First-principles data

## the reaction MoCl5* → MoCl4* + Cl* on Mo(321) precovered with 10.8 H per nm², 1.11 nm² cell
harmonic transition-state theory on rev-vdW-DF2 results
remark: this method missed its lab check on clean surfaces' barriers; the saddle has no imaginary mode on a rigid slab; the layer rearranges into a higher form than its reference, and a lower one may exist; any barrier to entering the layer is left out; may be too fast, as any rise to the separated fragments isn't counted; further bonds break past the saddle
log10 of the reaction probability per collision from the gas (300 °C, if the layer doesn't block it): 0.0

## the reaction Ru(acac)2(CO)2* → Ru(acac)(CO)2* + acac* on Ru(0001) precovered with 5.0 O per nm², 1.59 nm² cell, acac: acetylacetonate
harmonic transition-state theory on r2SCAN+rVV10//rev-vdW-DF2 results
remark: the same calculation in rev-vdW-DF2 missed its lab check on clean surfaces' barriers; a lower path may have been missed; any barrier to entering the layer is left out; DFT didn't follow the whole path; may be too fast, as any rise to the separated fragments isn't counted
log10 of the reaction probability per collision from the gas (300 °C, if the layer doesn't block it): 0.0